DFT results

hydroxylated (-111) surface of monoclinic ZrO2, with 4.5 bridging OH groups per nm², reaction BuSH → SBu* + H* (by S-H scission; BuSH = butanethiol), 1.33 nm² of surface per supercell by r²SCAN+rVV10 → Bader charge of the reacting Zr atom at the transition state 2.65 e, Bader charge of the reacting O atom at the transition state -1.23 e, Bader charge of the reacting S atom at the transition state -0.47 e, Bader charge of the reacting H atom at the transition state 0.40 e